{"formula": "4H-carborundum", "case": "Li-for-C substitution (Li_C), 4H, [Li_C(k)] = 1×10²⁰ cm⁻³, q = +3, Li atom relaxed off-site, akin to an interstitial–vacancy complex, electron–phonon scattering not included", "xc": "r2SCAN + T-matrix and Boltzmann transport", "remark": "this method missed its lab check on dopants that give free carriers; the defect's scattering is probably a little low", "average phonon-defect scattering rate at 2 THz [ns⁻¹]": 0.59, "average phonon-defect scattering rate at 3 THz [ns⁻¹]": 20, "average phonon-defect scattering rate at 4 THz [ns⁻¹]": 36, "average phonon-defect scattering rate at 6 THz [ns⁻¹]": 230, "average phonon-defect scattering rate at 8 THz [ns⁻¹]": 120, "average phonon-defect scattering rate at 12 THz [ns⁻¹]": 140}